clean, distorted cubic TaN(100) surface, surface N atom (bonded to 5 Ta, and to Mo of the adsorbate; 0.6 Å below the adsorbate-free surface's top heavy atom) beside intact adsorbed MoCl5, coverage 0.65 per nm²
functional: r²SCAN ΔSCF on r²SCAN+rVV10 geometries
remark: its lab check passed, but had no case like this; the thin slab distorts; the surface is metastable, as it has a lower form; may be in another magnetic state; the slab is probably too thin, so it may be 0.4 eV off
N 1s BE (vs. EF, one-point calibration to experiment): 397.94 eV
N 1s chemical shift referenced to the substrate's own N 1s line: -0.48 eV
initial-state contribution to the N 1s core-level shift relative to the substrate peak: -0.50 eV
N 1s final-state shift vs. the substrate line: 0.02 eV

antipolar orthorhombic (Pbca) ZrO2 with Ga on 12.5% of the cation sites and compensating vacancies on 3.12% of the O sites, clamped to the polar phase's (001) plane at 0% biaxial strain, in its own lowest orientation, one quasi-random Zr28Ga4O62 cell
functional: HSE06 on r²SCAN+rVV10 geometries
remark: not checked against measurements
calculated VBM–CBM gap (counting any defect levels): 5.26 eV

a-InGaO (In:Ga = 1:2), O atom (bonded to 2 In and 2 Ga at 1.97 to 2.25 Å), defect-free, quenched sample 7
functional: HSE06 on r²SCAN geometries
remark: such values missed their lab check; a learned potential made the glass
¹⁷O C_Q: -2.20 MHz

Se1 Zn1, Cr-on-Zn substitution, net spin 3 μB at charge +1 and 4 μB at charge 0
functional: DD-r²SCAN
remark: from an extrapolated curve; such barriers missed their lab check, and real ones can be far lower
classical electron capture barrier at charge +1 from the configuration coordinate diagram: 2.35 eV
classical hole-capture energy barrier from the crossing of the configuration-coordinate curves, initial charge 0: 0.08 eV

β-Si₃N₄(0001) surface with 6.0 NH₂ and 6.0 NH groups per nm², N atom (in a molecule with no bond to the surface; bonded to C and W; one of 2 alike) of intact adsorbed W(NtBu)2(NMe2)2, coverage 0.67 per nm²
functional: r²SCAN on r²SCAN+rVV10 geometries
net Bader charge of the nitrogen atom in the ground state: -1.26 e
Bader charge on N in the core-hole state, including the charge of the hole: -1.14 e
Bader electrons gained by the adsorbate upon core-hole creation (overestimates the charge transfer): 0.05
spread of initial-state N 1s binding-energy shifts over like sites (maximum minus minimum): 0.08 eV

InGaZnO4, recoiling O atom, layered, Ga/Zn-ordered structure, axes b < a < c, bonded to 3 In and 1 Zn, 182-atom cell at 0 K, kicked along [-0.12 -1 0.98], 48° from pointing at a bonded neighbour, on a line that passes 0.6 Å from the Ga atom 4.5 Å ahead, one trajectory after a recoil of 15.7 eV
functional: r²SCAN molecular dynamics
remark: may be off, as a trajectory didn't conserve energy well
kinetic energy of the primary knock-on atom at 2.45 fs: 14.92 eV
kinetic energy of the primary knock-on atom at 4.09 fs: 13.63 eV
kinetic energy of the primary knock-on atom at 5.76 fs: 11.88 eV
kinetic energy of the primary knock-on atom at 8.39 fs: 9.08 eV
kinetic energy of the primary knock-on atom at 12.41 fs: 6.76 eV
kinetic energy of the primary knock-on atom at 18.44 fs: 5.49 eV

Nb (Im3̄m), in shear on (110) along [001], other stresses relaxed
functional: RPBE
remark: not checked against measurements; in r2SCAN an instability sets in before the peak
engineering shear strain γm corresponding to the stress maximum: 38.5 %

C (Fd-3m), Co on C's site, charge 0, spin 1/2, about C2v symmetry, nucleus: Co with 4 C at 1.73 to 1.75 Å, part of the defect and with the most spin
functional: PBEsol on HSE06 geometries
net unpaired spin inside the atomic Voronoi polyhedron: 0.462 electrons

an O vacancy with added 2 F near the interface of monoclinic HfO2(001) on amorphous SiO2, 2.5 Å into the monoclinic HfO2 from interface 1
functional: TASK
remark: one site in one model; shallow levels aren't counted
lowest-energy charge state with the Fermi level at the valence-band maximum of monoclinic HfO₂: 2 e
equilibrium charge state q for EF at the monoclinic HfO₂ CBM: 0.00 e

uncoated GaN(101̄0) substrate, ordered monolayer of the phosphonic acid C2H7O3P (R-PO(OH)2 → RPO3H* + H*, R = ethyl, H* on a surface anion), 4.06 molecules per nm², 2 per cell
functional: rev-vdW-DF2
remark: protons moved, so the layer isn't quite the equation's product
average number of bonds to the surface: 1.5 per molecule
mean bonding distance between oxygen in the molecule and gallium in the surface: 1.86 Å

Al1 N1, Zr-on-Al substitution adjacent to a Hf-on-Al substitution, charge 0, spin 1, about Cs symmetry, nucleus: Zr with 5 N at 2.09 to 2.79 Å, part of the defect and with the most spin
functional: DD-PBE0 on HSE06 geometries
remark: the ground state is unsure
net unpaired spin inside the atomic Voronoi polyhedron: 0.756 electrons

rutile TiO2 (P42/mnm), vanadium (V, which isn't a vacancy) on Ti's site, charge 0, spin 1/2, about C2v symmetry, nucleus: Ti with 6 O at 1.94 to 1.98 Å, 3.58 Å from the atom with the most spin, mean of 4 alike
functional: HSE06
remark: hardly checked against measurements for such a metal; its structure isn't quite that of the measured centre
A_iso(⁴⁷Ti): -2.11 MHz
dipolar hyperfine constant T for ⁴⁷Ti (A∥ = a_iso + 2T): -0.29 MHz

a shorted capacitor of polar (Pca21) Hf0.5Zr0.5O2 (001) between Ti-ended TiN(111) electrodes, 8 cation planes thick, ordered alloy, rock-salt TiN strained to fit the film, single domain, polarization counted from cubic fluorite, with Ga in place of all the outermost cations and 1/2 O removed for each outermost cation at its top interface, polarized toward the top interface, at the interface that the polarization points toward
functional: r²SCAN+rVV10
remark: not checked against measurements; an interface reacted
d_int (last cation plane of the film to first plane of the electrode): 2.30 Å
intralayer buckling of the electrode's 1st layer: 0.13 Å
Q_Bader/A of the electrode's nearer half: 7.01 e/nm²
average net Bader charge of the outermost O in the film: -1.29 e
maximum height of the film's O atoms above its outermost cation plane: 1.23 Å

exchange reaction WBr₅(g) + Al(CH₃)₂Cl(g) → WBr₄Cl(g) + Al(CH₃)₂Br(g)
functional: collision-limit rate theory on PW6B95-D3(BJ)//ωB97X-D3(BJ)
remark: not checked against measurements; no saddle was found, and the real rate may be far lower; strong spin-orbit coupling is left out
log10 rate constant (upper bound, cm3 molecule-1 s-1, 100 °C, high-P limit): -10.2
log10 rate constant (upper bound, cm3 molecule-1 s-1, 200 °C, high-P limit): -10.0
log10 rate constant (upper bound, cm3 molecule-1 s-1, 300 °C, high-P limit): -10.0
log10 rate constant (upper bound, cm3 molecule-1 s-1, 400 °C, high-P limit): -9.9

α-cristobalite SiO₂(101) surface with a single-silanol density of 4.9 nm⁻², reaction O-Zr(NMe2)3* + O3 → O-Zr(NMe2)2(NMeCH2-OOOH)* (oxidant's insertion; following O-H* + Zr(NMe2)4 → O-Zr(NMe2)3* + HNMe2; the grafted Zr is bonded to one O and one OH of the surface), 1.63 nm² cell
functional: r²SCAN+rVV10
remark: an electron probably moves on adsorption; its electronic state is in doubt; the starting surface has a lower form; the surface has already gained unpaired spins
ΔZPE_ads before reaction: 0.06 eV

the gas-phase dissociative ionization e⁻ + SeH(hmds) → Se(hmds) + H⁺ + 2 e⁻, hmds: bis(trimethylsilyl)amido
functional: B2GP-PLYP-D3(BJ)//ωB97X-D3(BJ)
remark: not checked against measurements
0 K thermochemical threshold energy: 16.29 eV

N1 V1 (P6̄m2), Mn-on-N substitution, rich limits set by the pure elements or spontaneous vacancies, ignoring other compounds
functional: RPBE on r²SCAN geometries
remark: not checked against measurements
dissolution energy of Mn from bulk Mn (V-rich): 4.42 eV
dissolution energy of Mn from bulk Mn (N-rich): 6.36 eV

a single Si adatom on Re(0001)
functional: r²SCAN+rVV10
shortest interatomic distance to Re at the top of the lowest hopping barrier: 2.36 Å
transition-state height above the clean surface's topmost atom, for the lowest-barrier hop: 1.87 Å
Bader charge at the transition state of the lowest-barrier hop: 0.29 e
adatom local spin magnetic moment, magnitude, by Hirshfeld analysis at the saddle of the minimum-barrier hop: 0.00 μ_B

Si dangling bond (backed by one Ge, one O and one Si) with P in place of the Si near the interface of SiO2 on Si0.5Ge0.5(001) strained to Si, 0.7 Å into the Si0.5Ge0.5 from interface 2
functional: HSE06
remark: one site in one model
net spin magnetic moment in charge state 0: 0.00 μ_B
shortest bond distance from the P atom, to a neighbouring O, charge state 0: 1.648 Å
q_IAO(P), charge state 0: 0.38 e

adsorbate-free GaSb(110), etch step *SbH2 + *SbH → *Sb + SbH3(g) (SbH3 forming from SbH2 and a neighbouring SbH; once the site has reacted with 3 HBr), 1.58 nm² cell
functional: r²SCAN+rVV10
remark: not checked against measurements; a better way to the gas may need less; includes a rearrangement after desorption; other bonds change too
desorption energy of the gas-phase product: 0.71 eV

ZrO₂, polar orthorhombic Pca21 structure, O sublattice 3.12% vacant with no charge compensation, (111) film at -2% biaxial strain, Zr32O62 cell, uniform polarization reversal with oxygen crossing the cation planes, through Pbcm
functional: PBEsol
remark: not checked against measurements
energy barrier to polarisation reversal, ΔEb: 96.1 meV per formula unit
ΔE(reversed − initial), same dopant site occupancy: -0.6 meV per formula unit
half of the polarisation reversal 2P_s along the c-axis: 61.6 μC cm⁻²

a-InZnO (In:Zn = 1:3), Zn atom (bonded to 4 O; to 5 O without the defect; 3.82 Å from the defect) at an O vacancy (charge 0; the missing O was bonded to 4 Zn; nearest metals Zn at 1.2 Å, Zn at 1.5 Å, Zn at 2.6 Å, Zn at 3.0 Å and Zn at 3.0 Å)
functional: r²SCAN
remark: such values missed their lab check; a learned potential made the glass; it may ionize in a larger cell; includes a lasting rearrangement of the glass
nuclear quadrupole coupling constant C_Q of ⁶⁷Zn: -22.7 MHz
electric field gradient asymmetry parameter: 0.22

the reaction CH3C(CH)N* → CH3CN* + CH* on Ni/Si-terminated NiSi(010) (axes b < a < c)
functional: harmonic transition-state theory on rev-vdW-DF2
remark: this method missed its lab check on barriers; the barrier may be too low, as DFT didn't follow the whole path
log10 kf(200 °C) in s⁻¹: 0.0
log10 kf(300 °C) in s⁻¹: 2.3
log10 kf(400 °C) in s⁻¹: 3.9
log10(k_rev/s⁻¹) at 300 °C, per site at unit coverages: 1.6

substitutional N on an O site near the amorphous Al₂O₃/amorphous InGa₃Zn₂O₈ interface, 5.2 Å into the amorphous Al2O3 from interface 1, at a site bonded to 4 Al
functional: r²SCAN
remark: one site in one model; includes a wider rearrangement of the stack; not converged with the cell's size; the same calculation in HSE06 missed its lab check
U_eff (q = +4): 0.18 eV
U_eff (q = +3): 0.33 eV
U_eff (q = +2): 0.07 eV
U_eff (q = +1): -0.01 eV